DFT results

orthorhombic TaCr2InB4 in No. 47 | PET-OMat-S (machine-learned potential) (remark: without LO-TO splitting) | highest zone-center phonon: 820 cm-1
monoclinic Ba3Ga4Ge2 in No. 12 | SevenNet-l3i5 (machine-learned potential) (remark: without LO-TO splitting) | highest zone-center phonon: 182 cm-1
hexagonal Sr3Ir in No. 182 | DFT (PBEsol) (remark: without LO-TO splitting) | highest zone-center phonon: 154 cm-1
orthorhombic Zn2CdTe3 in No. 36 | MACE-MPA-0+D3(BJ) (machine-learned potential) (remark: without LO-TO splitting) | highest zone-center phonon: 182 cm-1